Calculated properties

Compound  Symmetry  System  Functional  Remark  Result
AuGa(112̄0) surface  P6₃/mmc, No. 194  3.8 Å slab  HSE06 hybrid DFT  doubtful  electron work function 4.75 eV
HfRhCoGa  F4̄3m, No. 216  -  MACE-MPA-0 (machine-learned potential)  without LO-TO splitting  top zone-centre optical mode 193 cm-1
RbLiCrO₄  P6₃, No. 173  platinum replacing lithium (Pt(Li)), substituted fraction x = 1/6  DFT (PBEsol)  -  energy of substitution 5.20 eV
Ag₃Cu₄  I4/mmm, No. 139  platinum replacing silver (Pt(Ag)) (12-fold site), substituted fraction x = 1/15  HSEsol  -  near-Fermi-level density of states (DOS, window half-width ≈ 0.4 eV) 0.225 states/eV per atom
YCu2BiO2Se2  P4mm  S substituting for Se (site 1 of 2), 1 in 8  r2SCAN meta-GGA  -  energy of substitution -0.21 eV
CaNb₃O₈  Cm, No. 8  -  r2SCAN meta-GGA  -  average volume per atom 14.4 Å3/atom
Hf4InGa  P4/mcc  neutral Hf-on-Ga antisite, 24-atom cell, from the pure elements  DFT (PBEsol)  -  formation energy E_f 2.05 eV
BaZn2Sb2  P-3m1  (10-11) surface, 10.5 Å film  r2SCAN meta-GGA  -  VBM depth below vacuum 3.76 eV
vanadium disulfide (VS₂)  P4₂/mnm, No. 136  -  HSE06 hybrid DFT  -  calculated bandgap energy 0.00 eV
Ge₂Si₇C₃  Cm, No. 8  -  PET-OMat-S (machine-learned potential)  -  ΔH_f 0.25 eV atom⁻¹
La6SnBi  P4/mmm  Mg substituting for Sn, 1 in 4  DFT (PBEsol)  -  energy of substitution 2.11 eV
uranium oxysulfide (UOS)  P4/nmm, No. 129  (100) facet, 3.7 Å slab  PBEsol+SOC  doubtful  electron work function 4.31 eV
PdPtPTe₃  C2/m, No. 12  -  HSE06 hybrid DFT  doubtful: it includes the strain energy of another functional's geometry  Pd₂PTe₃–Pt₂PTe₃ mixing energy (P3̄m1 endmembers as reference) 5.244 meV atom⁻¹
YB₂C₂  I4/mcm, No. 140  strontium replacing yttrium (Sr(Y)), substituted fraction x = 1/8  DFT (PBEsol)  -  unit-cell edge length a 5.331 Å; unit-cell edge length c 7.151 Å; ⟨d_NN⟩ (dopant site, 16-fold coordination) 2.751 Å; volume change per atom 1.756 %
Zr6VGa2  -  (10-10) film, about 13 Å thick (on the ordered crystal's own axes), with Al for the outermost Ga  HSE06 hybrid DFT  doubtful  net magnetization 0.14 Bohr magnetons per atom
Hf₂NiZnN  P4/nmm, No. 129  -  r²SCAN+SOC  -  near-Fermi-level density of states (DOS, window half-width ≈ 0.2 eV) 0.400 states/eV per atom